DFT results

At the LDA on r2SCAN+rVV10 geometries level, a (100)-oriented freestanding β-Ga<sub>2</sub>O<sub>3</sub> (C2/m) film 6 cation layers thick (12.2 × 3.0 × 5.8 Å cell setting, 2×1 lateral supercell, uptake of 1 H<sub>2</sub>O per 35 Å² of each surface) (remark: not checked against measurements) shows an energy relative to the bulk β (C2/m) phase and free H2O at 0 K of 64.0 meV per cation.